Simulation summary

CuInPt14 [Amm2, No. 38] by r2SCAN meta-GGA => DOS at E_F 1.30 per eV per atom
AsCl2K5S4 [Amm2, No. 38] by HSE06 hybrid DFT => calculated minimum direct band gap 3.31 eV, calculated energy gap including spin-orbit interaction 3.31 eV
Au2BaGeSe4 [I222, No. 23] by r²SCAN+rVV10 => absolute value of eQV_zz/h at the germanium nucleus 2.59 MHz, max. NQR freq. (Ge) 0.432 MHz, EFG V_zz (Se) -28.8 ×10²¹ V/m², EFG asymmetry (Se) 0.87
Co2F8LiNi [Cmmm, No. 65] by r²SCAN+U => optical reflectivity R at 450 nm 7 %, optical reflectivity R at 550 nm 5 %, optical reflectivity R at 633 nm 5 %, optical reflectivity R at 650 nm 6 %
MoIr3Al2 [P4/mmm] by r2SCAN meta-GGA => ⟨V_Bader⟩(Mo) 13.0 Å^3, ⟨V_Bader⟩(Ir) 20.7 Å^3, ⟨V_Bader⟩(Al) 4.0 Å^3
NbNiRuIr [Pmmm] by r2SCAN meta-GGA => shortest Nb–Ru bond length 2.66 Å, shortest Ni–Ir bond length 2.66 Å
CrNpO6Sr2 [I4/m, No. 87] by r²SCAN+U => net magnetization 0.0 μ_B/atom
CoFeIrZn [F-43m, No. 216] by r2SCAN meta-GGA => Fe spin moment magnitude (with SOC) 3.10 Bohr magnetons, Co spin moment magnitude (with SOC) 1.74 Bohr magnetons, Ir spin moment magnitude (with SOC) 0.40 Bohr magnetons, net spin magnetisation including spin-orbit coupling 4.89 μB per formula unit
FePd4Zn [P4/mmm, No. 123] by r2SCAN meta-GGA => enthalpy of formation -0.3 eV per atom
AlCaPt2 [Pmmn, No. 59] by r2SCAN meta-GGA => ⟨V_Bader⟩(Ca) 13.9 Å^3, ⟨V_Bader⟩(Pt) 29.6 Å^3, ⟨V_Bader⟩(Al) 7.5 Å^3
Cr4InNaS8 [F-43m, No. 216] by r2SCAN meta-GGA => magnetisation μ_0M 0.51 T
Ga2Sr5Zn5 [C2/m, No. 12] by r2SCAN meta-GGA => optical reflectivity R at 450 nm 47 %, optical reflectivity R at 550 nm 53 %, optical reflectivity R at 633 nm 64 %, optical reflectivity R at 650 nm 65 %
CsTe2Tl [I4/mcm, No. 140] by HSE06 hybrid DFT => calculated band gap E_g 0.9 eV
Ca2MnAlO5 [Ima2] by HSE06 hybrid DFT => calculated minimum direct band gap 0.41 eV
Ge2In3Mg3Pt [P-62m, No. 189] by r2SCAN meta-GGA => ⟨V_Bader⟩(Mg) 7.1 Å^3, ⟨V_Bader⟩(Pt) 29.8 Å^3, ⟨V_Bader⟩(In) 22.4 Å^3, ⟨V_Bader⟩(Ge) 33.4 Å^3
Bi2F8Ni [C2/m, No. 12] by r²SCAN+U+rVV10 => electron effective mass m* (in-plane) 19 m0, density-of-states mass of conduction electrons 15 m0, conduction-band effective DOS at 300 K 1.4e+21 cm^-3, energy distance to the next-lowest conduction band with the same spin orientation 0.04 eV, m_h 6.6 m0, in-plane effective mass of holes 4.8 m0